Crystal, Functional, Result
formation of H₃Si–Al(OH)–F by insertion of Al(OH) into H₃Si–F, MP2 (Psi4), dissociation energy of the complex back to reactants 8.72 kJ mol⁻¹; activation barrier for insertion 67.20 kJ mol⁻¹; reaction energy ΔE -129.97 kJ mol⁻¹
formation of H₃Si–SiHI–Cl by insertion of SiHI into H₃Si–Cl, "r2SCAN (Psi4, basis: jun-cc-pV(Q+d)Z)", dissociation energy of the complex back to reactants 22.70 kJ mol⁻¹; activation barrier for insertion -5.40 kJ mol⁻¹
the insertion of SiHF into H3Si-SbH2, "OrbMol (a learned potential, on PBE0 structures)", dissociation energy of the complex back to reactants 27.79 kJ mol⁻¹; activation barrier for insertion 18.43 kJ mol⁻¹; reaction energy ΔE -173.42 kJ mol⁻¹
insertion SiF₂ + H₃Ge–OSiH₃ → H₃Ge–SiF₂–OSiH₃, CCSD(T) at the basis limit, dissociation energy of the complex back to reactants 42.78 kJ mol⁻¹; activation barrier for insertion -12.54 kJ mol⁻¹; reaction energy ΔE -251.74 kJ mol⁻¹
the insertion of SiHF into H3Si-OH, CCSD(T) at the basis limit, dissociation energy of the complex back to reactants 48.47 kJ mol⁻¹; activation barrier for insertion -15.79 kJ mol⁻¹; reaction energy ΔE -208.81 kJ mol⁻¹
the insertion of SiH2 into H3Si-OH, HSE06 (PySCF), dissociation energy of the complex back to reactants 61.38 kJ mol⁻¹; activation barrier for insertion -45.71 kJ mol⁻¹; reaction energy ΔE -229.19 kJ mol⁻¹
formation of H₃Ge–SiCl₂–Cl by insertion of SiCl₂ into H₃Ge–Cl, "OrbMol (a learned potential, on PBE0 structures)", dissociation energy of the complex back to reactants 25.40 kJ mol⁻¹; activation barrier for insertion 36.62 kJ mol⁻¹; reaction energy ΔE -168.45 kJ mol⁻¹
insertion BF + H₃Ge–NH₂ → H₃Ge–BF–NH₂, "OrbMol (a learned potential, on PBE0 structures)", dissociation energy of the complex back to reactants -11.13 kJ mol⁻¹; reaction energy ΔE -310.20 kJ mol⁻¹
the insertion of AlBr into H3Si-PH2, "CCSD(T) (PySCF, basis: jun-cc-pV(T+d)Z)", dissociation energy of the complex back to reactants 12.04 kJ mol⁻¹; activation barrier for insertion 96.94 kJ mol⁻¹; reaction energy ΔE -90.45 kJ mol⁻¹
insertion AlF + H₃Ge–NHSiH₃ → H₃Ge–AlF–NHSiH₃, "CCSD(T) (PySCF, jul-cc-pV(D+d)Z)", dissociation energy of the complex back to reactants 26.54 kJ mol⁻¹; activation barrier for insertion 55.54 kJ mol⁻¹; reaction energy ΔE -152.94 kJ mol⁻¹
formation of H₃Si–SiHF–Cl by insertion of SiHF into H₃Si–Cl, MP2 (PySCF), dissociation energy of the complex back to reactants 18.93 kJ mol⁻¹; activation barrier for insertion 11.93 kJ mol⁻¹
insertion AlH + H₃Si–OCH₃ → H₃Si–AlH–OCH₃, CCSD(T) at the basis limit, dissociation energy of the complex back to reactants 53.47 kJ mol⁻¹; activation barrier for insertion -6.82 kJ mol⁻¹; reaction energy ΔE -165.51 kJ mol⁻¹